Computed values

crystal & system & method & remark & coverage-averaged reaction energy, 0 → this coverage [eV] \\
\hline
initially bare Ru(0001), after adsorbing 11.9 Cl per nm² & reaction HCl(g) → Cl(surface) + 1/2 H2(g), 0.76 nm² cell & r2SCAN+rVV10 & this method missed its lab check & -1.09 \\